First-principles data

crystal & space group & case & theory & remark & result \\
\hline
InSnI₂Br & #8 & - & DFT-PBEsol & - & volume 37.9 Å³ per atom \\
Ti₂HfSn & #63 & - & r2SCAN+SOC & - & volume 19.0 Å³ per atom \\
In₂GaPAs₂ & #156 & - & PET-OMat-S (machine-learned potential) & - & bulk modulus 53 GPa \\
Co₃Si & #194 & +2.4% uniaxial strain parallel to [0001] & DFT (r2SCAN) & - & density of states within about 0.2 eV of the Fermi level 0.923 states/eV per atom; energy relative to the unstrained cell 8.151 meV/atom; uniaxial stress, positive in tension 10.46 GPa \\
NaLiCuPS₄ & #82 & -1.6% biaxial strain parallel to (001) & hybrid DFT (HSE06) & - & computed smallest direct gap 3.583 eV \\
W2Ru2GeSi7 & P4mm & - & DFT-PBEsol & - & transverse speed of sound in a polycrystal 3.720 km/s; elastic Debye temperature 519.4 K \\
AuGeTaO₅ & #15 & - & r2SCAN+D3(BJ)-ATM & doubtful: it includes the strain energy of another functional's geometry & formation energy -1.86 eV per atom \\
SnPb₃CGe₃ & #156 & - & SCAN & - & computed band gap 0.00 eV \\
Na₄AgCl₅ & #166 & - & DFT (r2SCAN) & - & formation energy -1.80 eV per atom \\
NiIr3 & Pm-3m & - & DFT (r2SCAN) & doubtful & net magnetic moment 0.54 μB per atom \\
SrNiAuAg & R3m & - & hybrid DFT (HSE06) & - & lowest optical phonon at the zone centre (negative if imaginary) 64.30 cm⁻¹ \\
CaHfO3 & Imma & - & DFT-PBEsol & - & computed band gap 4.01 eV \\
YScAg₄ & #65 & - & DFT-PBEsol & without LO-TO splitting & highest zone-center phonon frequency 213 cm⁻¹ \\
ilmenite-type CaPbO₃ & - & - & r2SCAN+rVV10 & doubtful & hole mass (harmonic mean over directions) 2.647 m_e \\
MgCdSnS3 & P3m1 & - & r2SCAN-L & - & mean electron effective mass 0.31 electron masses \\
Sc₅InGaN₇ & #160 & - & hybrid DFT (HSE06) & - & mean electron effective mass 0.45 electron masses \\